r2SCAN-D4//ωB97X-D3(BJ) predicts that the gas-phase ion-pair formation e⁻ + MoCl(PMe3) → Mo(PMe3)⁺ + Cl⁻ + e⁻ (remark: not checked against measurements) has a thermochemical reaction threshold ΔE(0 K) of 6.44 eV.

CCSD(T)//ωB97X-D3(BJ) gives Cl-atom loss on electron ionization of gaseous AuCl(NH3) (products: Au(NH3)⁺ + Cl + 2 e⁻) (remark: not checked against measurements) a thermochemical reaction threshold ΔE(0 K) of 11.16 eV.

PBE0-D3(BJ)//ωB97X-D3(BJ) predicts that H-atom loss on electron ionization of gaseous SnH(NH2)2 (products: Sn(NH2)2⁺ + H + 2 e⁻) (remark: not checked against measurements) has a thermochemical reaction threshold ΔE(0 K) of 9.43 eV.

CCSD(T)//ωB97X-D3(BJ) gives dissociative electron capture by gaseous CF2Cl to give CFCl⁻ and atomic fluorine (remark: not checked against measurements) a thermochemical reaction threshold ΔE(0 K) of 2.89 eV.

PBE0-D3(BJ)//ωB97X-D3(BJ) gives the gas-phase dissociative electron attachment e⁻ + EtCHO → CH2CHO + CH3⁻ (parent molecule: propanal) (remark: not checked against measurements) a thermochemical reaction threshold ΔE(0 K) of 3.51 eV.

ωB97M-V//ωB97X-D3(BJ) gives the gas-phase dissociative electron attachment e⁻ + BCl3(NMe3) → BCl2(NMe3)⁻ (as loosely held pieces) + Cl (remark: not checked against measurements) a thermochemical reaction threshold ΔE(0 K) of 4.86 eV.

B2GP-PLYP-D3(BJ)//ωB97X-D3(BJ) predicts that the gas-phase dissociative ionization e⁻ + RuEt(CO)2 → RuEt(CO) + CO⁺ + 2 e⁻ (remark: not checked against measurements) has a thermochemical reaction threshold ΔE(0 K) of 15.99 eV.

ωB97M-V//ωB97X-D3(BJ) gives the gas-phase dissociative electron attachment e⁻ + SnH(NMe2)2 → Sn(NMe2)2 + H⁻ (remark: not checked against measurements) a thermochemical reaction threshold ΔE(0 K) of 0.41 eV.